Calculated properties

Within DFT (PBEsol), Y2NiAl4Ge2 (I4/mmm, tetragonal) ((110) in-plane biaxial strain of -1.2%) is found to have a calculated band gap of 0.00 eV.

Li4YSc3Te8 (C2/m) was studied in HSE06 hybrid DFT, where its calculated band gap equals 1.28 eV.